Computed values

Formula & Case & Method & Remark & F 1s core-level binding energy (CLBE, from the surface's pre-adsorption vacuum level, aligned to one measured peak) [eV] \\
\hline
hydroxyl-covered monoclinic HfO$_{2}$($\bar{1}$11) with OH densities of 2.3 nm⁻² (terminal) and 2.3 nm⁻² (bridging) & F atom (bonded to C, and to Hf of the surface) of intact adsorbed CH2F2, coverage 0.76 per nm² & PBEsol ΔSCF on r2SCAN+rVV10 geometries & its lab check passed, but had no case like this & 692.94 \\
bare β-Si3N4(0001) & F atom (in C5HF6O2; bonded to C; one of 6 alike) of reacted hexafluoroacetylacetone (enol) (split into C5HF6O2 (on N and Si) and H (on N)), coverage 0.67 per nm² & PBEsol ΔSCF on r2SCAN+rVV10 geometries & its lab check passed, but had no case like this; the surface is metastable, as it has a lower form; other products may be lower & 693.07 \\